## monoclinic Mn₂Gd₂O₇ (C2/m, no. 12), -3.6% uniaxial strain along [100], other dimensions held
PBEsol+DMFT results
remark: 4f levels left out
computed E_gap: 0.00 eV

## rhombohedral Cd₅SSeTe₃ (R3m, no. 160)
DFT-HSE06 results
computed E_gap: 0.99 eV

## rhombohedral Al₄RuRh₂ (R3m, no. 160), -1% biaxial strain in the (0001) plane
DFT-HSE06 results
computed E_gap: 0.00 eV

## natrochalcite-type RbH₃Cu₂S₂O₁₀
DFT-HSE06 results
remark: not the ground state
computed E_gap: 3.82 eV

## rhombohedral tetraaluminium tricarbide, +1.12% shear strain between [0001] and [11-20]
DFT (LDA) results
computed E_gap: 1.27 eV
experimental value: unstrained Al4C3 (R-3m): band gap 3.0 eV (approximate value)

## triclinic C₉H₉ClN₂O₂ (P1̄, no. 2), +2.4% biaxial strain in the (001) plane
OFR2 results
computed E_gap: 2.42 eV

## NbMoAs4 (P2/m), +0.75% shear strain between [010] and [001]
DFT-r2SCAN results
computed E_gap: 0.00 eV

## trigonal Sm₂O₂Se (P3̄m1, no. 164)
DFT-PBEsol results
computed E_gap: 0.00 eV

## orthorhombic Pd₃AgNb₆ (Amm2, no. 38)
DFT-HSE06 results
computed E_gap: 0.00 eV

## orthorhombic RuCrP (Pnma, no. 62), +2.4% biaxial strain in the (001) plane
DFT-HSE06 results
computed E_gap: 0.23 eV

## cubic MoK₃Se₄ (I4̄3m, no. 217), on the lattice of K3MoS4
PBEsol+DMFT results
computed E_gap: 0.00 eV

## C7H8Te (P21)
DFT (LDA) results
computed E_gap: 2.52 eV

## monoclinic Hg₃CdZnS₂Te₃ (Pm, no. 6), +1% biaxial strain in the (001) plane, other dimensions held
DFT-HSE06 results
computed E_gap: 0.00 eV

## tetragonal IrAl₂ (I4₁/amd, no. 141), on the lattice of Al2Cu
DFT-PBEsol results
computed E_gap: 0.00 eV

## Nb7Ni (R-3m)
DFT-HSE06 results
computed E_gap: 0.00 eV

## tetragonal Zn₂CdMgS₄ (I4̄2m, no. 121), +1.5% biaxial strain in the (001) plane
r²SCANh results
computed E_gap: 3.12 eV

## orthorhombic Ag₂SiSSe₂ (Cmc2₁, no. 36)
DFT-HSE06 results
computed E_gap: 1.75 eV

## V2Si (I4/mmm)
DFT-HSE06 results
computed E_gap: 0.00 eV

## tetragonal Bi₄Sc₅S (I4/mmm, no. 139)
DFT-r2SCAN results
computed E_gap: 0.00 eV

## tetragonal FeCo₂Nb (P4/mmm, no. 123)
DFT-r2SCAN results
remark: not the ground state; doubtful: it relaxed to a cell whose proportions differ from the given one's by over 8%
computed E_gap: 0.00 eV

## rhombohedral Al₉NiMoTa (R3, no. 146), at 20 GPa
DFT-r2SCAN results
computed E_gap: 0.00 eV

## tetragonal BeNaSb (P4/nmm, no. 129), on the lattice of NaBeAs
MS2 results
computed E_gap: 0.47 eV

## tetragonal Pd₃RuGe₂Si₂ (P4mm, no. 99), +1.5% biaxial strain in the (001) plane, other dimensions held
MS0 results
computed E_gap: 0.00 eV

## chalcopyrite silver aluminium diselenide
WC results
computed E_gap: 1.04 eV
experimental value: band gap 2.55 eV (chalcopyrite)

## Sr2InBiO2Te3 (Cm)
PBEsol+D3 results
computed E_gap: 0.32 eV

## rhombohedral TaNi₂ScO₆ (R3, no. 146)
AM05+SOC results
computed E_gap: 0.76 eV

## tetragonal Mn₂NpSi₂ (I4/mmm, no. 139)
DFT-HSE06 results
computed E_gap: 0.00 eV

## cubic PbCaRb₂Br₆ (Fm3̄m, no. 225), on the lattice of Cs2CaPbBr6
DFT-HSE06 results
computed E_gap: 4.64 eV

## tetragonal YAgTe₂ (I4̄2d, no. 122)
DFT-r2SCAN results
computed E_gap: 1.90 eV

## cubic In₄Hg₃CdLa₄Mg₄ (P4̄3m, no. 215), on the lattice of Mg4La4Zn3CdIn4
DFT-HSE06 results
computed E_gap: 0.00 eV

## Cs6AgAuS2 (P-6m2)
WC results
computed E_gap: 1.82 eV

## tetragonal ZrSiO₄ (zirconium(IV) silicate) (I4₁/amd, no. 141)
HLE17 results
computed E_gap: 4.94 eV
experimental value: band gap 6.5 eV (body-centred tetragonal, approximate)